Calculated properties

We ran HSE06 on the (100) surface of TiTa2Ge2 (P4/mbm) (13.4 Å film) (remark: doubtful: it includes the strain energy of another functional's geometry) and found that its surface formation energy is 2.63 J m-2.

When the Au1 Nb2(100) surface (P4/nmm, tetragonal) (thickness t = 6.7 Å) is calculated with HSE06 (remark: doubtful: it includes the strain energy of another functional's geometry), the surface formation energy is 2.30 J m-2.